Computed values

At the r2SCAN+rVV10 level, Cs2Bi2SnS6 [No. 12] shows an energy separation between the two highest valence bands of 0.41 eV. According to r2SCAN, lanthanum fluoride [No. 59] has an energy separation between the two highest valence bands of 0.06 eV. At the r2SCAN level, RbAuF6 [No. 148] shows an energy separation between the two highest valence bands of 0.00 eV. At the r2SCAN level, CdTcO4Cl [No. 12] shows an energy separation between the two highest valence bands of 0.10 eV.